Calculated properties

## C14 Laves phase TaCo2, +4.5% uniaxial strain along [11-20]
DFT (r2SCAN) results
density of states within about 0.4 eV of the Fermi level: 1.383 states/eV per atom
energy relative to the unstrained cell: 25.72 meV/atom
uniaxial stress, positive in tension: 14.51 GPa

## NbMoWReSe8 (Pmm2), +0.75% biaxial strain in the (010) plane
rVV10 results
density of states within about 0.4 eV of the Fermi level: 0.468 states/eV per atom
energy relative to the unstrained cell: 1.211 meV/atom
mean in-plane stress, positive in tension: 1.270 GPa

## FeBi2O6 (#58)
DFT (PBEsol) results
density of states within about 0.4 eV of the Fermi level: 0.350 states/eV per atom
spin polarisation near the Fermi level: -19.94 %
largest spin moment on one atom: 1.770 μB

## orthorhombic La2CuO4
AM05 results
density of states within about 0.4 eV of the Fermi level: 0.150 states/eV per atom